First-principles data

Calculations on SiH3CH3(a) → CH3(a) + SiH3(a) on Si-terminated NbSi2(10-12) with 7.8 adsorbed CH3O per nm² (1.53 nm² surface supercell) with r²SCAN+rVV10//rev-vdW-DF2 (remark: the same calculation in rev-vdW-DF2 missed its lab check on clean surfaces' barriers; the surface itself rearranges; the layer rearranges into a higher form than its reference, and a lower one may exist; only an estimate, as no saddle converged) yield a reverse barrier height, E_b,rev, from products at infinite separation on the surface of 1.61 eV and an apparent activation barrier, referenced to the gas-phase reactant of 2.10 eV.
Calculations on chlorine-assisted abstraction Si2H6* + Cl* → SiH3SiH2* + HCl* on Ru(0001) precovered with 5.9 Cl per nm² (1.02 nm² surface supercell) with rev-vdW-DF2 (remark: this method missed its lab check on clean surfaces' barriers; an adsorbate has partly split; the barrier may be too high, as the path starts above the reactants' lowest state; a lower path, on which other bonds change too, may exist; the barrier may be too low, as DFT didn't follow the whole path) yield a reverse barrier height, E_b,rev, from products at infinite separation on the surface of 1.40 eV.
Calculations on the elementary step SiH2I2* → SiH2I* + I* on NiSi(111) (Ni/Si termination) precovered with 5.2 I nm⁻² (1.16 nm² surface supercell) with rev-vdW-DF2 (remark: this method missed its lab check on clean surfaces' barriers; the layer rearranges into a higher form than its reference, and a lower one may exist; an adsorbed state may be short-lived; the surface itself rearranges) yield a reverse barrier height, E_b,rev, from products at infinite separation on the surface of 1.25 eV.